First-principles data

Q: What does HSE06 hybrid DFT give for the oxygen–oxygen complex (O_i–O_i) in Hf1 O4 Zr1 (Pc) (polar orthorhombic phase, Hf and Zr in alternate (001) planes, charge +1, spin 1/2, about C1 symmetry, nucleus: Hf with 8 O at 2.05 to 2.36 Å, 2.19 Å from the atom with the most spin) (remark: this charge is never the stable one; the isotropic part lacks core polarization)?
A: The isotropic hyperfine coupling constant of ¹⁷⁷Hf is -9.04 MHz and the ¹⁷⁷Hf anisotropic hyperfine parameter b (A∥ = a + 2b) is -0.34 MHz.

Task: estimate the DD-PBE0 on HSE06 geometries result for the silicon vacancy (V_Si) in zircon-type HfSiO4 (charge -3, spin 1/2, about Cs symmetry, nucleus: Hf with 8 O at 1.97 to 2.42 Å, 2.13 Å from the atom with the most spin) (remark: this charge is never the stable one; the isotropic part lacks core polarization).
Answer: isotropic hyperfine coupling constant of ¹⁷⁷Hf 0.54 MHz and ¹⁷⁷Hf anisotropic hyperfine parameter b (A∥ = a + 2b) 1.45 MHz

Q: What does PBEsol on HSE06 geometries give for a carbon-on-oxygen substitution (C_O) in o-HfO2 (Pca21) (charge +3, spin 1/2, on the O site with 4 Hf at a mean 2.18 Å, about C1 symmetry, nucleus: Hf with 7 O at 2.02 to 2.28 Å, 3.21 Å from the atom with the most spin) (remark: the electron may be partly the host's own; the isotropic part lacks core polarization)?
A: The isotropic hyperfine coupling constant of ¹⁷⁷Hf is 33.9 MHz and the ¹⁷⁷Hf anisotropic hyperfine parameter b (A∥ = a + 2b) is 2.12 MHz.